Calculated properties

When Mg2SnSiN4 (I-4) is calculated with r2SCAN meta-GGA, the low-frequency dielectric constant is 8.9.

We ran r2SCAN meta-GGA on TiSnS (titanium tin sulfide) (P3m1) and found that its density of states within about 0.2 eV of the Fermi energy is 0.530 states/eV per atom and its average Fermi velocity is 4.218 10⁵ m/s.

We ran rigid-ion Morse (force field) on GeSi3O8 (P312) (P312 order with 50% unlike pairs) and found that its V/N is 17.6 Å3/atom.

When SnReSSe3 (P3m1) (-3% biaxial strain in the (0001) plane) is calculated with DFT-LDA, the calculated bandgap energy is 0.00 eV.